Q: What does scalar-relativistic ωB97M-V give for a neutral Ag atom interacting with a neutral Ir atom in vacuum (lowest-lying state found, classical elastic scattering, repulsive part of the interaction, vs. relative kinetic energy) (remark: not checked against measurements)?
A: The transport cross-section σ_tr at E = 100 eV is 5.31 Å², the transport cross-section σ_tr at E = 300 eV is 3.48 Å², the transport cross-section σ_tr at E = 1000 eV is 2.05 Å² and the transport cross-section σ_tr at E = 3000 eV is 1.17 Å².

Task: estimate the scalar-relativistic PBE0 result for a neutral Ni atom interacting with a neutral Te atom in vacuum (lowest-lying state found, classical elastic scattering, repulsive part of the interaction, vs. relative kinetic energy) (remark: not checked against measurements).
Answer: transport cross-section σ_tr at E = 100 eV 4.31 Å², transport cross-section σ_tr at E = 300 eV 2.79 Å², transport cross-section σ_tr at E = 1000 eV 1.53 Å² and transport cross-section σ_tr at E = 3000 eV 0.810 Å²

Q: What does scalar-relativistic MP2 give for a neutral Ni atom interacting with a neutral Ta atom in vacuum (lowest-lying state found, classical elastic scattering, repulsive part of the interaction, vs. relative kinetic energy) (remark: not checked against measurements; less sure, as one determinant describes the pair poorly; far from CCSD(T), as second order isn't enough)?
A: The transport cross-section σ_tr at E = 100 eV is 3.91 Å² and the transport cross-section σ_tr at E = 300 eV is 2.62 Å².

Q: What does scalar-relativistic PBE0 give for a neutral Ba atom interacting with a neutral La atom in vacuum (lowest-lying state found, classical elastic scattering, repulsive part of the interaction, vs. relative kinetic energy) (remark: not checked against measurements)?
A: The transport cross-section σ_tr at E = 100 eV is 6.72 Å², the transport cross-section σ_tr at E = 300 eV is 4.09 Å², the transport cross-section σ_tr at E = 1000 eV is 2.17 Å² and the transport cross-section σ_tr at E = 3000 eV is 1.15 Å².

Task: estimate the scalar-relativistic LDA result for an isolated pair of neutral Ru and In atoms (lowest electronic state found, classical scattering by the repulsive part of the potential, by centre-of-mass energy) (remark: not checked against measurements).
Answer: transport cross-section σ_tr at E = 100 eV 5.12 Å², transport cross-section σ_tr at E = 300 eV 3.29 Å², transport cross-section σ_tr at E = 1000 eV 1.86 Å² and transport cross-section σ_tr at E = 3000 eV 1.02 Å²

Q: What does scalar-relativistic CCSD(T) give for a neutral V atom interacting with a neutral Pt atom in vacuum (lowest-lying state found, classical elastic scattering, repulsive part of the interaction, vs. relative kinetic energy) (remark: not checked against measurements; less sure, as one determinant describes the pair poorly)?
A: The transport cross-section σ_tr at E = 100 eV is 4.11 Å², the transport cross-section σ_tr at E = 300 eV is 2.70 Å², the transport cross-section σ_tr at E = 1000 eV is 1.56 Å² and the transport cross-section σ_tr at E = 3000 eV is 0.848 Å².

Task: estimate the scalar-relativistic Hartree-Fock result for a neutral C atom interacting with a neutral Ir atom in vacuum (lowest-lying state found, classical elastic scattering, repulsive part of the interaction, vs. relative kinetic energy) (remark: not checked against measurements).
Answer: transport cross-section σ_tr at E = 100 eV 2.56 Å², transport cross-section σ_tr at E = 300 eV 1.60 Å², transport cross-section σ_tr at E = 1000 eV 0.813 Å² and transport cross-section σ_tr at E = 3000 eV 0.381 Å²

Q: What does scalar-relativistic r2SCAN give for a neutral W atom interacting with a neutral Au atom in vacuum (lowest-lying state found, classical elastic scattering, repulsive part of the interaction, vs. relative kinetic energy) (remark: not checked against measurements)?
A: The transport cross-section σ_tr at E = 100 eV is 5.48 Å², the transport cross-section σ_tr at E = 300 eV is 3.68 Å², the transport cross-section σ_tr at E = 1000 eV is 2.22 Å² and the transport cross-section σ_tr at E = 3000 eV is 1.31 Å².

Task: estimate the scalar-relativistic ωB97M-V result for a neutral Ca atom interacting with a neutral Os atom in vacuum (lowest-lying state found, classical elastic scattering, repulsive part of the interaction, vs. relative kinetic energy) (remark: not checked against measurements).
Answer: transport cross-section σ_tr at E = 100 eV 4.08 Å², transport cross-section σ_tr at E = 300 eV 2.63 Å², transport cross-section σ_tr at E = 1000 eV 1.48 Å² and transport cross-section σ_tr at E = 3000 eV 0.781 Å²

Task: estimate the scalar-relativistic PBE0 result for a neutral I atom interacting with a neutral Xe atom in vacuum (lowest-lying state found, classical elastic scattering, repulsive part of the interaction, vs. relative kinetic energy) (remark: not checked against measurements).
Answer: transport cross-section σ_tr at E = 100 eV 6.61 Å², transport cross-section σ_tr at E = 300 eV 4.03 Å², transport cross-section σ_tr at E = 1000 eV 2.20 Å² and transport cross-section σ_tr at E = 3000 eV 1.15 Å²

Task: estimate the scalar-relativistic MP2 result for an isolated pair of neutral Ni atoms (lowest electronic state found, classical scattering by the repulsive part of the potential, by centre-of-mass energy) (remark: not checked against measurements; less sure, as one determinant describes the pair poorly; far from CCSD(T), as second order isn't enough).
Answer: transport cross-section σ_tr at E = 100 eV 3.23 Å², transport cross-section σ_tr at E = 300 eV 2.04 Å², transport cross-section σ_tr at E = 1000 eV 1.08 Å² and transport cross-section σ_tr at E = 3000 eV 0.573 Å²

Q: What does scalar-relativistic PBE0 give for a neutral He atom interacting with a neutral Co atom in vacuum (lowest-lying state found, classical elastic scattering, repulsive part of the interaction, vs. relative kinetic energy) (remark: not checked against measurements)?
A: The transport cross-section σ_tr at E = 100 eV is 1.12 Å², the transport cross-section σ_tr at E = 300 eV is 0.549 Å², the transport cross-section σ_tr at E = 1000 eV is 0.221 Å² and the transport cross-section σ_tr at E = 3000 eV is 0.0777 Å².

Task: estimate the scalar-relativistic PBE0 result for an isolated pair of neutral Cu and Cd atoms (lowest electronic state found, classical scattering by the repulsive part of the potential, by centre-of-mass energy) (remark: not checked against measurements).
Answer: transport cross-section σ_tr at E = 100 eV 4.37 Å², transport cross-section σ_tr at E = 300 eV 2.74 Å², transport cross-section σ_tr at E = 1000 eV 1.47 Å² and transport cross-section σ_tr at E = 3000 eV 0.795 Å²

Task: estimate the scalar-relativistic PBE0 result for an isolated neutral Ga–Ga atom pair (lowest-lying state found, classical elastic scattering, repulsive part of the interaction, vs. relative kinetic energy) (remark: not checked against measurements).
Answer: transport cross-section σ_tr at E = 100 eV 3.66 Å², transport cross-section σ_tr at E = 300 eV 2.33 Å², transport cross-section σ_tr at E = 1000 eV 1.27 Å² and transport cross-section σ_tr at E = 3000 eV 0.646 Å²

Q: What does scalar-relativistic r2SCAN give for an isolated pair of neutral Ar and Cd atoms (lowest electronic state found, classical scattering by the repulsive part of the potential, by centre-of-mass energy) (remark: not checked against measurements)?
A: The transport cross-section σ_tr at E = 100 eV is 4.24 Å², the transport cross-section σ_tr at E = 300 eV is 2.52 Å² and the transport cross-section σ_tr at E = 1000 eV is 1.34 Å².

Task: estimate the scalar-relativistic CCSD(T) result for a neutral C atom interacting with a neutral Pb atom in vacuum (lowest-lying state found, classical elastic scattering, repulsive part of the interaction, vs. relative kinetic energy) (remark: not checked against measurements).
Answer: transport cross-section σ_tr at E = 100 eV 2.99 Å², transport cross-section σ_tr at E = 300 eV 1.77 Å², transport cross-section σ_tr at E = 1000 eV 0.884 Å² and transport cross-section σ_tr at E = 3000 eV 0.409 Å²

Q: What does scalar-relativistic CCSD(T) give for a neutral F atom interacting with a neutral Rh atom in vacuum (lowest-lying state found, classical elastic scattering, repulsive part of the interaction, vs. relative kinetic energy) (remark: not checked against measurements)?
A: The transport cross-section σ_tr at E = 100 eV is 2.77 Å², the transport cross-section σ_tr at E = 300 eV is 1.67 Å², the transport cross-section σ_tr at E = 1000 eV is 0.868 Å² and the transport cross-section σ_tr at E = 3000 eV is 0.404 Å².

Task: estimate the scalar-relativistic ωB97M-V result for an isolated pair of neutral Ba and Re atoms (lowest electronic state found, classical scattering by the repulsive part of the potential, by centre-of-mass energy) (remark: not checked against measurements).
Answer: transport cross-section σ_tr at E = 100 eV 5.68 Å², transport cross-section σ_tr at E = 300 eV 3.78 Å², transport cross-section σ_tr at E = 1000 eV 2.20 Å² and transport cross-section σ_tr at E = 3000 eV 1.24 Å²

Task: estimate the scalar-relativistic MP2 result for a neutral Rh atom interacting with a neutral Ba atom in vacuum (lowest-lying state found, classical elastic scattering, repulsive part of the interaction, vs. relative kinetic energy) (remark: not checked against measurements; less sure, as one determinant describes the pair poorly; far from CCSD(T), as second order isn't enough).
Answer: transport cross-section σ_tr at E = 100 eV 5.14 Å², transport cross-section σ_tr at E = 300 eV 3.48 Å² and transport cross-section σ_tr at E = 1000 eV 2.01 Å²

Q: What does scalar-relativistic CCSD(T) give for a neutral I atom interacting with a neutral Pt atom in vacuum (lowest-lying state found, classical elastic scattering, repulsive part of the interaction, vs. relative kinetic energy) (remark: not checked against measurements; less sure, as one determinant describes the pair poorly)?
A: The transport cross-section σ_tr at E = 3000 eV is 1.26 Å².

Q: What does scalar-relativistic ωB97M-V give for a neutral Li atom interacting with a neutral B atom in vacuum (lowest-lying state found, classical elastic scattering, repulsive part of the interaction, vs. relative kinetic energy) (remark: not checked against measurements)?
A: The transport cross-section σ_tr at E = 100 eV is 0.727 Å², the transport cross-section σ_tr at E = 300 eV is 0.302 Å², the transport cross-section σ_tr at E = 1000 eV is 0.0865 Å² and the transport cross-section σ_tr at E = 3000 eV is 0.0208 Å².

Q: What does scalar-relativistic CCSD(T) give for a neutral Rb atom interacting with a neutral Sr atom in vacuum (lowest-lying state found, classical elastic scattering, repulsive part of the interaction, vs. relative kinetic energy) (remark: not checked against measurements)?
A: The transport cross-section σ_tr at E = 100 eV is 5.40 Å², the transport cross-section σ_tr at E = 300 eV is 3.14 Å² and the transport cross-section σ_tr at E = 1000 eV is 1.58 Å².

Task: estimate the scalar-relativistic PBE0 result for a neutral Li atom interacting with a neutral Ne atom in vacuum (lowest-lying state found, classical elastic scattering, repulsive part of the interaction, vs. relative kinetic energy) (remark: not checked against measurements).
Answer: transport cross-section σ_tr at E = 100 eV 1.17 Å², transport cross-section σ_tr at E = 300 eV 0.466 Å², transport cross-section σ_tr at E = 1000 eV 0.150 Å² and transport cross-section σ_tr at E = 3000 eV 0.0455 Å²

Q: What does scalar-relativistic CCSD(T) give for a neutral Mo atom interacting with a neutral In atom in vacuum (lowest-lying state found, classical elastic scattering, repulsive part of the interaction, vs. relative kinetic energy) (remark: not checked against measurements; less sure, as one determinant describes the pair poorly)?
A: The transport cross-section σ_tr at E = 100 eV is 5.27 Å², the transport cross-section σ_tr at E = 300 eV is 3.28 Å², the transport cross-section σ_tr at E = 1000 eV is 1.85 Å² and the transport cross-section σ_tr at E = 3000 eV is 1.01 Å².